| Formula | Symmetry | Theory | Debye temperature from elastic constants [K] |
|---|---|---|---|
| ZrIrAs | P-6m2 | DFT-PBEsol | 349.8 |
| Ta2NbW9 | Immm | PET-MAD-S 1.6 (machine-learned potential) | 317.9 |